DFT results

hybrid DFT (HSE06) predicts that LaTa7O19 (Amm2) has a computed Eg (direct) of 4.60 eV. hybrid DFT (HSE06) gives hexagonal Au₃GdO₆ (P6₃/mmc, No. 194) a computed Eg (direct) of 2.90 eV and a computed band gap with SOC of 2.88 eV.